First-principles data

Task: estimate the HSE06 result for perovskite LuGaO$_3$ (Pnma, #62).
Answer: formation enthalpy -2.80 eV/atom

Q: What does r2SCAN give for CoO2H (R-3m)?
A: The formation enthalpy is -1.24 eV/atom.